| Formula | Space group | Method | ΔH_f [eV per atom] |
|---|---|---|---|
| Ag6TeSe6 | R-3m | HSE06 | -0.04 |